Computed values

We ran PBEsol on CuLiO4P in #148 (remark: not the ground state; doubtful) and found that its density of states within about 0.4 eV of the Fermi level is 0.425 states/eV per atom.
When S3W in #191 is calculated with r2SCAN, the density of states within about 0.4 eV of the Fermi level is 0.479 states/eV per atom.
When YPt2Ga2 in I4/mmm (-4.5% biaxial strain in the (110) plane, other dimensions held) is calculated with RPBE, the density of states within about 0.2 eV of the Fermi level is 0.488 states/eV per atom.
We ran PBEsol on Ni in Im-3m (at 4.5 GPa) and found that its density is 9.519 g/cm³, its mean distance to the nearest neighbour is 2.369 Å and its shortest distance from Ni to another atom is 2.369 Å. When Ni (cubic, Fm-3m) at ambient pressure is measured, the density is 8.9 g/cm³ (293 K).